Computed values

According to r²SCAN+rVV10, the GeInN3Zn(011) surface (space group No. 20) has a surface energy of 1.94 J m⁻². At the r²SCAN level, CrNO2Ti (space group No. 2) shows a cell volume per atom of 10.0 A^3/atom. At the r²SCAN, for the best-conducting or the mean polarisation level, Sc3S4 (space group I4/mmm) shows a lowest plasmon energy (best-conducting or mean polarization) of 1.39 eV. According to r²SCAN+U, O4ReW (space group No. 18) has a modulus of elasticity in shear of 150 GPa and a modulus of elasticity of 379 GPa. At the r²SCAN level, Rh3Sb3Sc4 (space group No. 220) shows an E_f of -0.97 eV/atom. According to r²SCAN+rVV10, AgAuHg (space group P3m1) (wavelength: 633, thickness: 10) has a b* of 6, a chroma C* of 6, a flat-surface absorptance averaged over the solar spectrum of 19 %, a T_vis (daylight, 10 nm thick film) of 33 %, a spectral bandwidth of optical hyperbolicity of 0.00 eV and a reflectance contrast between polarisations at 633 nm of 9 points. At the GGA-PBEsol level, the (0001) surface of Sc2SiBSe (space group R3m) shows a surface energy of 1.35 J m⁻². At the r²SCAN+rVV10 level, In2GaAlSiTe4 (space group P1) shows a calculated VBM–CBM gap of 1.59 eV. According to r²SCAN, Ba2O3Pt (space group No. 71) has a bulk modulus of 101 GPa. According to r²SCAN, the MoTe4W(001) surface (space group No. 8) has a surface energy of 0.04 J m⁻². At the r²SCAN+rVV10 level, AlBBe (space group No. 216) shows a net magnetization of 0.00 μB per atom. At the r²SCAN level, the Be2S20Si9(110) surface (space group No. 121) shows a surface energy of 0.14 J m⁻². According to r²SCAN, B6RuW (space group No. 44) has a modulus of elasticity in shear of 229 GPa and a modulus of elasticity of 550 GPa. According to HSE, F12MgNOSc3 (space group No. 160) has a calculated direct band gap of 3.32 eV. According to GGA-PBEsol, Si2Ta (space group No. 139) has a calculated density of 9.12 g/cm3, an energy relative to the most stable decomposition products of 73 meV per atom and a density of states at the Fermi energy of 0.28 per eV per atom. When Si2Ta (C40, P6222) is measured, the density is 9140 kg/m³, or 9.14 g/cm³. According to an optimally tuned hybrid (PBE-based, with a spin-orbit correction), Cs4S3Te3 (space group No. 1) has a calculated lowest direct band gap minus fundamental band gap from the optimally tuned hybrid of 0.06 eV.